{"formula": "InGaAlN3", "sg": "P3m1", "xc": "RPBE", "remark": "doubtful: it includes the strain energy of another functional's geometry", "formation energy [eV/atom]": -0.31}